Simulation summary

RbLiMgS2 in I-4m2, on the lattice of KLiMgS2
functional: LDA
computed VBM–CBM gap: 3.15 eV

ordered Hf0.5Zr0.5WGe in I4mm
functional: MS0
remark: doubtful: it includes the strain energy of another functional's geometry
E_f: -0.47 eV per atom

Ni6Ge2Si in P-62m, -1% biaxial strain in the (0001) plane
functional: HSE06
electronic DOS in a window of about ±0.2 eV centered on the Fermi energy: 0.211 states/eV per atom

LuMoO4Br in P-1, +0.8% uniaxial deformation along [001]
functional: HSE06
computed minimum vertical band gap: 3.455 eV
strain-induced change in total energy: 0.330 meV atom⁻¹
uniaxial stress (+ tensile, − compressive): 0.766 GPa

Au3Li in Pm-3m, on the lattice of Au3Cu
functional: HSE06
electronic DOS in a window of about ±0.2 eV centered on the Fermi energy: 0.293 states/eV per atom
⟨vF⟩: 8.636 10⁵ m/s

SrMgScPt2 in I-4m2
functional: r2SCAN
remark: without LO-TO splitting
highest-frequency Γ mode without LO–TO splitting: 304 cm⁻¹

ordered Mg0.5Hg0.25Zn0.25Te in Pmm2, -0.8% biaxial strain parallel to (100)
functional: MACE-MPA-0 (machine-learned potential)
average volume per atom: 33.8 Å^3/atom

ordered HgSe0.5Te0.5 in P3m1, at 0.5 gigapascals
functional: r2SCAN
a-axis lattice constant: 4.492 Å
c: 22.08 Å
ρ: 7.846 g/cc
mean NN distance: 2.733 Å
average distance from the Hg site to its 4 nearest neighbors: 2.756 Å